* SiH4 coadsorbed with acac on Rh(111) (acac preadsorbed at 1.3 nm⁻²), 1.57 nm² cell, acac: acetylacetonate: rev-vdW-DF2 (remark: it may split as it lands) largest Si-H bond length inside the adsorbate 1.50 angstrom
* SiH3OC(CH3)(CHC(CH3)(O))* on mixed Co/Si-terminated CoSi2(110): rev-vdW-DF2 (remark: a lower, chelated state may have been missed; some starts fell apart, so it may be short-lived) largest Si-H bond length inside the adsorbate 1.49 angstrom
* SiH2OH(ads) on hex. MoSi2(10-11) (Si-term.): rev-vdW-DF2 (remark: the surface itself rearranges; some starts fell apart, so it may be short-lived) largest Si-H bond length inside the adsorbate 1.67 angstrom
* adsorbed SiH2N(CH3)2 on Co/Si-terminated CoSi(100): rev-vdW-DF2 largest Si-H bond length inside the adsorbate 1.74 angstrom
* SiH3N(CH3)2 adsorbed on Si-terminated ZrSi2(021) (axes c < a < b): rev-vdW-DF2 largest Si-H bond length inside the adsorbate 1.63 angstrom